## MgLa2YCo (space group P4/mmm)
DFT-HSE06 results
density of states within about 0.4 eV of the Fermi energy: 0.977 states/eV per atom

## Al6C3N2 (space group R-3m)
DFT-HSE06 results
computed energy gap between occupied and unoccupied states: 0.384 eV

## YHfIr2 (space group P4/mmm)
vdW-DF2 results
heat of formation: -1.03 eV per atom

## CrMn3Te8 (space group R-3m)
r2SCAN+rVV10 results
magnetic moment per atom: 0.98 Bohr magnetons per atom

## Ba2PoMnO6 (space group Fm-3m), (110) facet, slab thickness = 11.6 Å
HSE12 results
remark: not the ground state; doubtful: it includes the strain energy of another functional's geometry
surface energy γ: 0.99 J m⁻²

## CaScTiPt2 (space group I-4m2), (100) facet, slab thickness = 10.9 Å
DFT-PBEsol results
surface energy γ: 1.42 J m⁻²

## AuSbTe2 (space group Cmmm), neutral antisite Sb on the Te sublattice (SbTe), 32-site supercell
DFT-PBEsol results
density of states within about 0.4 eV of the Fermi energy: 0.477 states/eV per atom

## beta-tellurium(VI) oxide, Hf-on-Te substitution (HfTe), on 1 of 8 sublattice sites
DFT-r2SCAN results
cell length a: 4.994 angstrom
lattice parameter c: 13.30 angstrom
⟨d⟩ from the doped site to its 6 NNs: 2.039 angstrom
volume change per atom: 3.706 %